First-principles data

- Au2InSn [Pmmn], (100) surface, 6.4 Å film: HSEsol E_vac − E_F 4.32 eV
- intermetallic RhSn4 (110) [Ccce], 11.1 Å thick: DFT (LDA) E_vac − E_F 4.44 eV
- intermetallic PtCu6 (11-20) [R-3], 10.2 Å thick: DFT (PBEsol) E_vac − E_F 4.65 eV
- Fe5Rh [C2/m], (100) surface, 12.9 Å film: r2SCAN+rVV10 E_vac − E_F 3.79 eV